First-principles data

Within HSE06, a neutral interstitial O atom (Oᵢ) in RuRh₃Al₄ [Pmmm] (relative to the pure elements, supercell of 32 atoms) (remark: doubtful: it includes the strain energy of another functional's geometry) is found to have a formation energy E_f of 1.29 eV.

Within BEEF-vdW, RuZn₂Si [P6₃/mmc] is found to have a theoretical band-gap energy of 0.00 eV.

The (110) surface of Mn2NiAl3 [P4/mmm] (7.8 Å film) was studied in r²SCAN, where its net magnetic moment μ equals 1.09 μB/atom.

Within PBEsol, a neutral Mo vacancy defect (Vac_{Mo}) (site 2 of 2) in TiTaMo₄ [Cmmm] (relative to the pure elements, supercell of 36 atoms) is found to have a formation energy E_f of 3.85 eV.

A neutral Cd antisite on the Zn site (Cd_{Zn}) in ordered Mg₀.₂Cd₀.₄Zn₀.₄O [Cm] (relative to the pure elements, supercell of 30 atoms) was studied in PET-OMat-S (machine-learned potential), where its formation energy E_f equals 0.97 eV.

A neutral Ga antisite on the Pt site (Ga_{Pt}) (site 1 of 3) in Ca₂Pt₄Zn₃Ga [P4̄m2] (relative to the pure elements, supercell of 30 atoms) was studied in PBEsol, where its formation energy E_f equals 0.84 eV.

A sheet of CdAt₂ [P3̄m1] (layer number N = 1) was studied in HSE06+D3, where its theoretical band-gap energy equals 2.83 eV.

Within PBEsol, the (010) surface of Sr2CaAu [Pnma] (10.3 Å film) is found to have a surface energy per unit area of 0.47 J/m2.